Task: estimate the PBEsol result for Si: silicon with 1 As and 1 B added, and 1 Si removed, in charge state −1, structure f7cef6.
Answer: E − E_start -0.74 eV